Calculated properties

α-cristobalite SiO2(101) slab with single (Q3) silanols at a coverage of 4.9 nm⁻², C atom (in a molecule with no bond to the surface; bonded to N and 3 C) of intact adsorbed tBuNH2, surface coverage 0.61 nm⁻²; r²SCAN+rVV10; bonded C–N distance 1.49 Å; d_min(C–C) 1.52 Å; maximum bond distance r_max(C–C) 1.53 Å; height above the topmost non-hydrogen atom of the adsorbate-free surface 2.3 Å